TASK gives post-perovskite magnesium metagermanate in No. 63 a harmonic mean of the directional hole effective masses of 1.643 m₀.
HLE17 predicts that yttrium(III) chloride (YCl₃) in No. 59 (remark: doubtful) has a harmonic mean of the directional hole effective masses of 3.892 m₀.
HSE06+D3 gives arsenic pentachloride (AsCl₅) in No. 194 (lattice fixed to that of SbCl₅) (remark: doubtful) a harmonic mean of the directional hole effective masses of 5.433 m₀.
DFT-PBEsol predicts that Nb₆BaO₁₆ in No. 38 (remark: doubtful) has a harmonic mean of the directional hole effective masses of 2.471 m₀.
DFT-r2SCAN predicts that LiBaSbICl5 in P1 (remark: doubtful) has a harmonic mean of the directional hole effective masses of 1.696 m₀.
vdW-DF2 gives C₄Br₂F₆Te in No. 15 a harmonic mean of the directional hole effective masses of 2.613 m₀.
DFT-r2SCAN gives LuSbO₄ in No. 88 (remark: doubtful) a harmonic mean of the directional hole effective masses of 3.107 m₀.
DFT (LDA) predicts that C₁₂H₉NOS₂ in No. 14 has a harmonic mean of the directional hole effective masses of 1.599 m₀.